formula  symmetry  method  result
Pb3RaF8  I4/mmm  r²SCAN + spin-orbit coupling  valence spin splitting 0.00 meV; valence spin splitting coefficient α 0.00 eV Å; conduction spin splitting 0.00 meV; conduction spin splitting coefficient α 0.00 eV Å
Al2InMg  P4mm  r2SCAN  absorption of a small sphere in water (400 to 700 nm) 2.9 μm²/μm³; absorption of a small sphere in water (700 to 1350 nm) 1.2 μm²/μm³
PtPd2B  Pmmn  r2SCAN  reflectance (450 nm) 52 %; reflectance (550 nm) 59 %; reflectance (633 nm) 63 %; reflectance (650 nm) 64 %
SnIr2LaP  P4/nmm  r2SCAN  electrons per atom (filled shells, Sn 5s) 1.3; band centre from the Fermi level (filled shells, Sn 5s) -8.11 eV; electrons per atom (filled shells, Sn 5p) 2.7; band centre from the Fermi level (filled shells, Sn 5p) -3.43 eV; electrons per atom (filled shells, P 3p) 3.5; band centre from the Fermi level (filled shells, P 3p) -4.48 eV